Computed values

With a collision-limit estimate on CCSD(T)//PBE0-D3(BJ), we obtain for the gas-phase reaction Mo(PF3)4 → Mo(PF3)3 + PF3 (remark: not checked against measurements) a maximum possible log10 k∞ at 200 °C, k∞ in s⁻¹ of 3.1, a maximum possible log10 k∞ at 300 °C, k∞ in s⁻¹ of 5.8 and a maximum possible log10 k∞ at 400 °C, k∞ in s⁻¹ of 7.7. Calculations on the gas-phase reaction SnMe3(OCH2CF3) → SnMe3 + OCH2CF3 with a collision-limit estimate on PBE0-D3(BJ) (remark: not checked against measurements) yield a maximum possible log10 k∞ at 200 °C, k∞ in s⁻¹ of -18.6, a maximum possible log10 k∞ at 300 °C, k∞ in s⁻¹ of -11.9 and a maximum possible log10 k∞ at 400 °C, k∞ in s⁻¹ of -7.2. Calculations on the gas-phase reaction ReCp(CO)2(N2) → ReCp(CO)2 + N2 with a collision-limit estimate on CCSD(T)//PBE0-D3(BJ) (remark: not checked against measurements) yield a maximum possible log10 k∞ at 200 °C, k∞ in s⁻¹ of 2.2, a maximum possible log10 k∞ at 300 °C, k∞ in s⁻¹ of 4.9 and a maximum possible log10 k∞ at 400 °C, k∞ in s⁻¹ of 6.8. With a collision-limit estimate on r²SCAN-D4//PBE0-D3(BJ), we obtain for the gas-phase reaction SiCl2(NHMe2) → SiCl2 + HNMe2 (remark: not checked against measurements) a maximum possible log10 k∞ at 200 °C, k∞ in s⁻¹ of 5.5, a maximum possible log10 k∞ at 300 °C, k∞ in s⁻¹ of 7.7 and a maximum possible log10 k∞ at 400 °C, k∞ in s⁻¹ of 9.3. With a collision-limit estimate on ωB97M(2)//PBE0-D3(BJ), we obtain for the gas-phase reaction NiBr → Ni + Br (remark: not checked against measurements; a ground state's spin is unsure) a maximum possible log10 k∞ at 200 °C, k∞ in s⁻¹ of -24.3, a maximum possible log10 k∞ at 300 °C, k∞ in s⁻¹ of -17.5 and a maximum possible log10 k∞ at 400 °C, k∞ in s⁻¹ of -12.7. With a collision-limit estimate on PBE0-D3(BJ), we obtain for the gas-phase reaction SnH2F2 → SnHF2 + H (remark: not checked against measurements) a maximum possible log10 k∞ at 200 °C, k∞ in s⁻¹ of -15.3, a maximum possible log10 k∞ at 300 °C, k∞ in s⁻¹ of -9.6 and a maximum possible log10 k∞ at 400 °C, k∞ in s⁻¹ of -5.7. Calculations on the gas-phase reaction Ta(SiH3)Cl4 → TaCl4 + SiH3 with a collision-limit estimate on CCSD(T)//PBE0-D3(BJ) (remark: not checked against measurements) yield a maximum possible log10 k∞ at 200 °C, k∞ in s⁻¹ of -2.8, a maximum possible log10 k∞ at 300 °C, k∞ in s⁻¹ of 0.7 and a maximum possible log10 k∞ at 400 °C, k∞ in s⁻¹ of 3.2. With a collision-limit estimate on CCSD(T)//PBE0-D3(BJ), we obtain for the gas-phase reaction Al(SMe)3 → Al(SMe)2 + SMe (remark: not checked against measurements) a maximum possible log10 k∞ at 200 °C, k∞ in s⁻¹ of -21.0, a maximum possible log10 k∞ at 300 °C, k∞ in s⁻¹ of -13.9 and a maximum possible log10 k∞ at 400 °C, k∞ in s⁻¹ of -8.9. With a collision-limit estimate on PBE0-D3(BJ), we obtain for the gas-phase reaction InBr2 → InBr + Br (remark: not checked against measurements) a maximum possible log10 k∞ at 200 °C, k∞ in s⁻¹ of -1.5, a maximum possible log10 k∞ at 300 °C, k∞ in s⁻¹ of 1.4 and a maximum possible log10 k∞ at 400 °C, k∞ in s⁻¹ of 3.4. With a collision-limit estimate on ωB97M-V//PBE0-D3(BJ), we obtain for the gas-phase reaction Ir(acac)(chd) → Ir(acac) + chd (acac: acetylacetonato, chd: 1,3-cyclohexadiene) (remark: not checked against measurements) a maximum possible log10 k∞ at 200 °C, k∞ in s⁻¹ of -24.2, a maximum possible log10 k∞ at 300 °C, k∞ in s⁻¹ of -16.5 and a maximum possible log10 k∞ at 400 °C, k∞ in s⁻¹ of -11.0. Calculations on the gas-phase reaction WCl → W + Cl with a collision-limit estimate on CCSD(T)//PBE0-D3(BJ) (remark: not checked against measurements; a ground state's spin is unsure) yield a maximum possible log10 k∞ at 200 °C, k∞ in s⁻¹ of -29.5, a maximum possible log10 k∞ at 300 °C, k∞ in s⁻¹ of -21.8 and a maximum possible log10 k∞ at 400 °C, k∞ in s⁻¹ of -16.4. With a collision-limit estimate on CCSD(T)//PBE0-D3(BJ), we obtain for the gas-phase reaction MoO → Mo + O (remark: not checked against measurements) a maximum possible log10 k∞ at 200 °C, k∞ in s⁻¹ of -41.1, a maximum possible log10 k∞ at 300 °C, k∞ in s⁻¹ of -31.3 and a maximum possible log10 k∞ at 400 °C, k∞ in s⁻¹ of -24.4. Calculations on the gas-phase reaction AuMe3(PF3) → AuMe3 + PF3 with a collision-limit estimate on ωB97M(2)//PBE0-D3(BJ) (remark: not checked against measurements) yield a maximum possible log10 k∞ at 200 °C, k∞ in s⁻¹ of 5.7, a maximum possible log10 k∞ at 300 °C, k∞ in s⁻¹ of 7.9 and a maximum possible log10 k∞ at 400 °C, k∞ in s⁻¹ of 9.4. Calculations on the gas-phase reaction [SnH2]2 → 2 SnH2 with a collision-limit estimate on ωB97M-V//PBE0-D3(BJ) (remark: not checked against measurements) yield a maximum possible log10 k∞ at 200 °C, k∞ in s⁻¹ of 0.8, a maximum possible log10 k∞ at 300 °C, k∞ in s⁻¹ of 3.6 and a maximum possible log10 k∞ at 400 °C, k∞ in s⁻¹ of 5.6. With a collision-limit estimate on CCSD(T)//PBE0-D3(BJ), we obtain for the gas-phase reaction SiH3F → SiH3 + F (remark: not checked against measurements) a maximum possible log10 k∞ at 200 °C, k∞ in s⁻¹ of -51.8, a maximum possible log10 k∞ at 300 °C, k∞ in s⁻¹ of -39.8 and a maximum possible log10 k∞ at 400 °C, k∞ in s⁻¹ of -31.3. With a collision-limit estimate on CCSD(T)//PBE0-D3(BJ), we obtain for the gas-phase reaction TiCp2I2 → TiCp2I + I (remark: not checked against measurements) a maximum possible log10 k∞ at 200 °C, k∞ in s⁻¹ of -4.3, a maximum possible log10 k∞ at 300 °C, k∞ in s⁻¹ of -0.6 and a maximum possible log10 k∞ at 400 °C, k∞ in s⁻¹ of 2.1. Calculations on the gas-phase reaction [Ge(NMe2)2]2 → 2 Ge(NMe2)2 with a collision-limit estimate on PBE0-D3(BJ) (remark: not checked against measurements) yield a maximum possible log10 k∞ at 200 °C, k∞ in s⁻¹ of 11.2 and a maximum possible log10 k∞ at 300 °C, k∞ in s⁻¹ of 12.6. With a collision-limit estimate on r²SCAN-D4//PBE0-D3(BJ), we obtain for the gas-phase reaction SiF2(OH)2 → SiF(OH)2 + F (remark: not checked against measurements) a maximum possible log10 k∞ at 200 °C, k∞ in s⁻¹ of -55.9, a maximum possible log10 k∞ at 300 °C, k∞ in s⁻¹ of -43.1 and a maximum possible log10 k∞ at 400 °C, k∞ in s⁻¹ of -34.1. With a collision-limit estimate on PBE0-D3(BJ), we obtain for the gas-phase reaction GaHMe2 → GaHMe + Me (remark: not checked against measurements) a maximum possible log10 k∞ at 200 °C, k∞ in s⁻¹ of -15.8, a maximum possible log10 k∞ at 300 °C, k∞ in s⁻¹ of -9.8 and a maximum possible log10 k∞ at 400 °C, k∞ in s⁻¹ of -5.6. With a collision-limit estimate on r²SCAN-D4//PBE0-D3(BJ), we obtain for the gas-phase reaction YCl2(NMe2) → YCl2 + NMe2 (remark: not checked against measurements) a maximum possible log10 k∞ at 200 °C, k∞ in s⁻¹ of -19.2, a maximum possible log10 k∞ at 300 °C, k∞ in s⁻¹ of -12.5 and a maximum possible log10 k∞ at 400 °C, k∞ in s⁻¹ of -7.7. With a collision-limit estimate on CCSD(T)//PBE0-D3(BJ), we obtain for the gas-phase reaction ZnMeF → ZnF + Me (remark: not checked against measurements) a maximum possible log10 k∞ at 200 °C, k∞ in s⁻¹ of -18.6, a maximum possible log10 k∞ at 300 °C, k∞ in s⁻¹ of -12.3 and a maximum possible log10 k∞ at 400 °C, k∞ in s⁻¹ of -7.8. With a collision-limit estimate on PBE0-D3(BJ), we obtain for the gas-phase reaction Ti(CH2SiMe3)(NMe2)3 → Ti(NMe2)3 + CH2SiMe3 (remark: not checked against measurements) a maximum possible log10 k∞ at 200 °C, k∞ in s⁻¹ of -9.3, a maximum possible log10 k∞ at 300 °C, k∞ in s⁻¹ of -4.1 and a maximum possible log10 k∞ at 400 °C, k∞ in s⁻¹ of -0.4. Calculations on the gas-phase reaction LaCp2(OtBu) → LaCp2 + OtBu with a collision-limit estimate on ωB97M-V//PBE0-D3(BJ) (remark: not checked against measurements) yield a maximum possible log10 k∞ at 200 °C, k∞ in s⁻¹ of -36.2, a maximum possible log10 k∞ at 300 °C, k∞ in s⁻¹ of -26.7 and a maximum possible log10 k∞ at 400 °C, k∞ in s⁻¹ of -20.1. With a collision-limit estimate on ωB97M(2)//PBE0-D3(BJ), we obtain for the gas-phase reaction BiI → Bi + I (remark: not checked against measurements; spin-orbit coupling is treated only roughly) a maximum possible log10 k∞ at 200 °C, k∞ in s⁻¹ of -7.1, a maximum possible log10 k∞ at 300 °C, k∞ in s⁻¹ of -3.4 and a maximum possible log10 k∞ at 400 °C, k∞ in s⁻¹ of -0.7. Calculations on the gas-phase reaction MoCp(allyl)(CO)2 → MoCp(CO)2 + allyl with a collision-limit estimate on PBE0-D3(BJ) (remark: not checked against measurements; a ground state's spin is unsure) yield a maximum possible log10 k∞ at 200 °C, k∞ in s⁻¹ of -15.8, a maximum possible log10 k∞ at 300 °C, k∞ in s⁻¹ of -9.5 and a maximum possible log10 k∞ at 400 °C, k∞ in s⁻¹ of -5.1. Calculations on the gas-phase reaction PCl2(hmds) → PCl2 + hmds (hmds: bis(trimethylsilyl)amido) with a collision-limit estimate on CCSD(T)//PBE0-D3(BJ) (remark: not checked against measurements) yield a maximum possible log10 k∞ at 200 °C, k∞ in s⁻¹ of -18.5, a maximum possible log10 k∞ at 300 °C, k∞ in s⁻¹ of -11.6 and a maximum possible log10 k∞ at 400 °C, k∞ in s⁻¹ of -6.8. Calculations on the gas-phase reaction YCl3(SMe2) → YCl3 + Me2S with a collision-limit estimate on ωB97M-V//PBE0-D3(BJ) (remark: not checked against measurements) yield a maximum possible log10 k∞ at 200 °C, k∞ in s⁻¹ of 4.4, a maximum possible log10 k∞ at 300 °C, k∞ in s⁻¹ of 6.7 and a maximum possible log10 k∞ at 400 °C, k∞ in s⁻¹ of 8.4. Calculations on the gas-phase reaction W(O)Et4 → W(O)Et3 + Et with a collision-limit estimate on r²SCAN-D4//PBE0-D3(BJ) (remark: not checked against measurements) yield a maximum possible log10 k∞ at 200 °C, k∞ in s⁻¹ of 3.3, a maximum possible log10 k∞ at 300 °C, k∞ in s⁻¹ of 6.4 and a maximum possible log10 k∞ at 400 °C, k∞ in s⁻¹ of 8.6. With a collision-limit estimate on r²SCAN-D4//PBE0-D3(BJ), we obtain for the gas-phase reaction MoCl3(NH2)2 → MoCl3(NH2) + NH2 (remark: not checked against measurements) a maximum possible log10 k∞ at 200 °C, k∞ in s⁻¹ of -7.4, a maximum possible log10 k∞ at 300 °C, k∞ in s⁻¹ of -2.8 and a maximum possible log10 k∞ at 400 °C, k∞ in s⁻¹ of 0.5. Calculations on the gas-phase reaction GaCl2(dmae) → GaCl2 + dmae (dmae: 2-dimethylaminoethoxo) with a collision-limit estimate on ωB97M(2)//PBE0-D3(BJ) (remark: not checked against measurements) yield a maximum possible log10 k∞ at 200 °C, k∞ in s⁻¹ of -32.2, a maximum possible log10 k∞ at 300 °C, k∞ in s⁻¹ of -23.0 and a maximum possible log10 k∞ at 400 °C, k∞ in s⁻¹ of -16.5. With a collision-limit estimate on PBE0-D3(BJ), we obtain for the gas-phase reaction Rh(Me-amd)(CO)2 → Rh(Me-amd)(CO) + CO (Me-amd: N,N'-dimethylacetamidinato) (remark: not checked against measurements) a maximum possible log10 k∞ at 200 °C, k∞ in s⁻¹ of -6.7, a maximum possible log10 k∞ at 300 °C, k∞ in s⁻¹ of -2.4 and a maximum possible log10 k∞ at 400 °C, k∞ in s⁻¹ of 0.6. Calculations on the gas-phase reaction Mo(CO)5(CNMe) → Mo(CO)5 + CNMe (CNMe: methyl isocyanide) with a collision-limit estimate on ωB97M-V//PBE0-D3(BJ) (remark: not checked against measurements) yield a maximum possible log10 k∞ at 200 °C, k∞ in s⁻¹ of -0.7, a maximum possible log10 k∞ at 300 °C, k∞ in s⁻¹ of 2.6 and a maximum possible log10 k∞ at 400 °C, k∞ in s⁻¹ of 5.0.